With PBEsol+D3, we obtain for monoclinic AsGa₃P₂ (space group Cc) an E_form of -0.4 eV per atom.
Calculations on CdMg2Zn2Te5 (space group Pm) with PBE+D3 (remark: doubtful: it includes the strain energy of another functional's geometry) yield an E_form of -0.6 eV per atom.